Within DFT (r2SCAN), ScVFe2 (space group P4/mmm) is found to have a real part of the relative permittivity at 633 nm of -1.1 and an optical dielectric constant (imaginary part, 633 nm) of 20.
Within DFT (r2SCAN), SrCuOSe (space group P63mc) is found to have a real part of the relative permittivity at 633 nm of -0.17 and an optical dielectric constant (imaginary part, 633 nm) of 2.7.